Simulation summary

formula; case; method; remark; IAO atomic charge of oxygen in the electronic ground state [e]
amorphous Al2O3 on an amorphous InGaZn4O7 substrate; "O atom (bonded to 1 W at 1.81 Å and 1 Zn at 1.98 Å with an angle of 145°; bonded to the added W; 1.4 Å into the amorphous InGaZn4O7 from the interface) at W on Zn's site with added H (charge +5; 1.9 Å into the amorphous InGaZn4O7 from the interface) in a stack"; HSE; "one small model of the interface; includes a wider rearrangement of the stack; an unsure alignment"; -0.87
Si(110)/SiO2/HfO2 stack; "O atom (bonded to 3 Hf at 1.97 to 2.66 Å; 2.8 Å from the defect's centre; 2.5 Å into the amorphous HfO2 from the SiO2/HfO2 interface nearest the channel's upper face) at an O vacancy (charge 0; 2.9 Å into the amorphous HfO2 from the SiO2/HfO2 interface nearest the channel's upper face) in a stack"; HSE; one small model of the interface; -0.78